Simulation summary

Calculations on Pb substituting for Al (11-fold site) in MgPtAl5 (P4/mmm) (1 in 20) with r2SCAN yield a lattice constant a of 4.250 Å, a lattice constant c of 6.882 Å, a mean distance from the doped site to its 11 nearest neighbours of 2.985 Å and a change in volume per atom of 2.878 %.

With r2SCAN, we obtain for Sn substituting for As (site 3 of 4) in Ga4Al3As4Sb3 (P1) (1 in 8) a lattice constant a of 4.143 Å, a lattice constant b of 9.417 Å, a lattice constant c of 10.28 Å, a mean distance from the doped site to its 4 nearest neighbours of 2.611 Å and a change in volume per atom of 1.796 %.

Calculations on Pb_{Ga} in BrGaS (Pmn21) (sublattice concentration 1/8) with HSE06+D3 yield a lattice constant a of 3.751 Å, a lattice constant b of 8.346 Å, a lattice constant c of 5.354 Å, a mean distance from the doped site to its 4 nearest neighbours of 2.705 Å and a change in volume per atom of 4.797 %.

With r2SCAN, we obtain for Pd5Ti3 (P4/mmm) a lattice constant a of 3.276 Å, a lattice constant c of 11.44 Å, a density of 9.135 g/cm³, a mean distance to the nearest neighbour of 2.661 Å and a mean distance from Ti to its 14 nearest neighbours of 2.901 Å. Experimentally, it has a = 3.263, c = 11.436 Å (tetragonal tP8).

With r2SCAN, we obtain for Cs_{Sr} in O6Ru2Sr (P-31m) (doped with 12.5% cesium) a lattice constant a of 5.267 Å, a lattice constant c of 5.204 Å, a mean distance from the doped site to its 6 nearest neighbours of 2.727 Å and a change in volume per atom of 2.115 %.

With r2SCAN, we obtain for Ga5Al3As8 (P-4m2) a lattice constant a of 8.023 Å and a lattice constant c of 5.669 Å.

With r2SCAN, we obtain for CuSe2Y (P3m1) a lattice constant a of 4.081 Å and a lattice constant c of 6.409 Å.

Calculations on P_{O} (next to 4 Y) in MoO12Y6 (R-3) (sublattice concentration 1/36) with r2SCAN yield a lattice constant a of 9.840 Å, a lattice constant c of 9.352 Å and a change in volume per atom of 2.062 %.

Calculations on GaMg9Sn2 (P4/mmm) with r2SCAN yield a lattice constant a of 4.407 Å and a lattice constant c of 13.24 Å.

Calculations on S_{O} (site 3 of 7) in As2HgO7Sr (P-1) (doped with 7.14% sulfur) with HSE06 yield a lattice constant a of 6.014 Å, a lattice constant c of 7.857 Å, a mean distance from the doped site to its nearest neighbour of 2.111 Å and a change in volume per atom of 7.083 %.

With r2SCAN, we obtain for P_{Ge} in ordered Sn0.4Ge0.2Si0.4 (C2/m) (sublattice concentration 1/6) a lattice constant a of 7.233 Å, a lattice constant b of 4.174 Å, a lattice constant c of 17.42 Å, a mean distance from the doped site to its 4 nearest neighbours of 2.520 Å and a change in volume per atom of -0.699 %.

Calculations on Ga_{Si} in CuSiY (P4/nmm) (sublattice concentration 1/8) with r2SCAN yield a lattice constant a of 4.107 Å, a lattice constant c of 6.577 Å, a mean distance from the doped site to its 4 nearest neighbours of 2.560 Å and a change in volume per atom of 0.840 %.

With rev-vdW-DF2, we obtain for PtSeTe (P-3m1) a lattice constant a of 3.941 Å, a lattice constant c of 10.19 Å, a density of 9.732 g/cm³, a mean distance to the nearest neighbour of 2.625 Å and a mean spacing of the layers of 10.19 Å.

With r2SCAN, we obtain for Zn_{Al} in Al2CaSe4 (Cccm) (sublattice concentration 1/12) a lattice constant a of 6.262 Å, a lattice constant b of 10.65 Å, a lattice constant c of 10.64 Å, a mean distance from the doped site to its 4 nearest neighbours of 2.453 Å and a change in volume per atom of -0.384 %.

With PBEsol, we obtain for Cu substituting for Fe in ε-FeSi (P213) (1 in 16) a lattice constant a of 4.412 Å, a mean distance from the doped site to its 13 nearest neighbours of 2.546 Å and a change in volume per atom of 0.598 %.

Calculations on LuO4Ta (C2/m) with HSE06 yield a lattice constant a of 13.33 Å, a lattice constant b of 3.948 Å, a lattice constant c of 7.034 Å, a density of 7.867 g/cm³, a mean distance to the nearest neighbour of 1.957 Å and a β of the conventional cell of 106.7 °. When LuO4Ta (phase not stated) is measured, the density is 9.75 g/cm³.

Calculations on ordered Ge0.25Si0.75 (P-4m2) with r2SCAN yield a lattice constant a of 3.888 Å and a lattice constant c of 10.97 Å.

With r2SCAN, we obtain for Co7Ge6Ti4 (Im-3m) a lattice constant a of 7.593 Å.

With r2SCAN, we obtain for Ta_{Ti} in ordered Hf0.75Ti0.25C (C2/m) (sublattice concentration 1/6) a lattice constant a of 5.605 Å, a lattice constant b of 3.237 Å, a lattice constant c of 21.17 Å, a mean distance from the doped site to its 6 nearest neighbours of 2.238 Å and a change in volume per atom of 0.262 %.

With r2SCAN, we obtain for AsRhZr (F-43m) a lattice constant a of 6.075 Å.

Calculations on N_{C} (next to 1 Al and 3 W) in AlC2W (P3m1) (sublattice concentration 1/18) with r2SCAN yield a lattice constant a of 3.299 Å, a lattice constant c of 5.328 Å, a mean distance from the doped site to its 4 nearest neighbours of 2.023 Å and a change in volume per atom of -0.460 %.

With r²SCAN+D3(BJ), we obtain for Si_{S} in 1T-NbS2 (sublattice concentration 1/18) a lattice constant a of 3.371 Å, a lattice constant c of 5.783 Å, a mean distance from the doped site to its 3 nearest neighbours of 2.566 Å and a change in volume per atom of -1.571 %.

With r2SCAN, we obtain for Se3Sn2Sr (P-3m1) a lattice constant a of 4.336 Å and a lattice constant c of 10.63 Å.

Calculations on La substituting for Ba (next to 12 Ba) in Ba3Sr (P-6m2) (1 in 27) with r2SCAN yield a lattice constant a of 4.420 Å, a lattice constant c of 14.66 Å, a mean distance from the doped site to its 12 nearest neighbours of 4.360 Å and a change in volume per atom of -2.063 %.

With r2SCAN, we obtain for Ag_{Sn} in CaO3Sn (R-3) (sublattice concentration 1/6) a lattice constant a of 5.529 Å, a lattice constant c of 15.33 Å, a mean distance from the doped site to its 6 nearest neighbours of 2.124 Å and a change in volume per atom of 0.042 %.

Calculations on In2NbSe6Ta2 (C2) with r2SCAN yield a lattice constant a of 10.49 Å, a lattice constant b of 6.056 Å and a lattice constant c of 8.996 Å.

With r2SCAN, we obtain for Al3Ru5Ta2 (P-1) a lattice constant a of 4.324 Å, a lattice constant b of 5.281 Å and a lattice constant c of 6.851 Å.

With r2SCAN, we obtain for P_{As} in ordered Hf2BiSb0.5As0.5 (P-3m1) (sublattice concentration 1/4) a lattice constant a of 4.014 Å, a lattice constant c of 13.47 Å, a mean distance from the doped site to its 6 nearest neighbours of 2.539 Å and a change in volume per atom of -0.544 %.

With r2SCAN, we obtain for In_{Sn} in ordered CaPd2Sn0.5Si1.5 (P-4m2) (sublattice concentration 1/4) a lattice constant a of 4.223 Å, a lattice constant c of 10.40 Å, a mean distance from the doped site to its 4 nearest neighbours of 2.652 Å and a change in volume per atom of -0.061 %.

Calculations on Ti2AgCuAl2 (Amm2) with r2SCAN yield a lattice constant a of 8.237 Å, a lattice constant b of 5.138 Å and a lattice constant c of 8.869 Å.

Calculations on Co3IrSi2 (Pmc21) with r2SCAN yield a lattice constant a of 3.732 Å, a lattice constant b of 6.977 Å and a lattice constant c of 5.265 Å.

With r²SCAN+D3(BJ), we obtain for H6CdI2C2N2O2 (P-1) a lattice constant a of 4.182 Å, a lattice constant b of 7.483 Å and a lattice constant c of 8.226 Å.